Computed values

Formula & Space group & System & Functional & Remark & Result \\
\hline
HfN & P63/mmc & (10-10) surface, 10.9 Å film & DFT (r2SCAN) & - & density of states within about 0.2 eV of the Fermi energy 0.365 states/eV per atom \\
In3AlP3Sb & Aem2 & - & PET-MAD-S 1.6 (machine-learned potential) & - & Hill-averaged shear modulus G$_{H}$ 29.96 GPa; E$_{VRH}$ 77.24 GPa; highest phonon frequency at q = 0 for the cell used in the calculation 409.2 cm-1 \\
SnSi3C4 & P3m1 & Sc substituting for Sn, under +1.5% of biaxial strain in the (0001) plane (on the ordered crystal's own axes), 1 in 4 & DFT (LDA) & doubtful: the moment doesn't fit the electron count, so bands are partly filled on this k-mesh & calculated max. energy gap near E$_{F}$ 1.633 eV; calculated HOMO-LUMO energy gap ΔE$_{HL}$ 0.000 eV \\
HfGeO4 & I41/a & neutral Hf vacancy, 24-atom cell & DFT (PBEsol) & - & calculated max. energy gap near E$_{F}$ 3.419 eV; calculated HOMO-LUMO energy gap ΔE$_{HL}$ 3.419 eV \\